Simulation summary

AlIn2P2As (space group No. 119) by LDA → hole effective mass (harmonic mean over directions) 0.161 m0